amorphous InGaZnO4 (cooled at 3 K/ps), In atom (neighbours O at 2.08, 2.14, 2.15, 2.22, 2.24 and 2.30 Å; nearest metal Zn at 2.92 Å; 4.73 Å from the defect) at an O vacancy (charge +1; the missing O was bonded to 1 Ga and 2 Zn; nearest metals Ga at 1.8 Å, Zn at 2.1 Å, Zn at 2.1 Å, Zn at 3.2 Å and Zn at 3.5 Å) | HSE06 on r²SCAN geometries (remark: not checked against measurements; a learned potential made the glass; this method's Ga and In couplings were 30 to 70% too small in two measured radicals; the isotropic part lacks core polarization; this form is never the stable one in HSE06) | isotropic ¹¹⁵In hyperfine coupling 83.7 MHz | principal ¹¹⁵In hyperfine value (smallest in size) 82.6 MHz | principal ¹¹⁵In hyperfine value (middle in size) 83.1 MHz | principal ¹¹⁵In hyperfine value (largest in size) 85.3 MHz